zinc-blende indium phosphide [F-43m], Se substituting for P paired with the In vacancy, charge -1, spin 1/2, about Cs symmetry, nucleus: In with 4 P at 2.55 to 2.57 Å, 2.55 Å from the atom with the most spin by PBEsol on HSE06 geometries (remark: the isotropic part lacks core polarization) -> ¹¹⁵In isotropic hyperfine constant -71.6 MHz, b(¹¹⁵In) (A∥ = a + 2b) -1.27 MHz
bixbyite indium oxide [Ia-3], Zr substituting for In paired with the In vacancy, charge -1, spin 1/2, on the In site with 6 O at a mean 2.18 Å and the In site with 6 O at a mean 2.19 Å, about C1 symmetry, nucleus: In with 6 O at 2.14 to 2.20 Å, 4.51 Å from the atom with the most spin by PBEsol on HSE06 geometries (remark: this charge is never the stable one; the isotropic part lacks core polarization) -> ¹¹⁵In isotropic hyperfine constant -38.9 MHz, b(¹¹⁵In) (A∥ = a + 2b) 1.84 MHz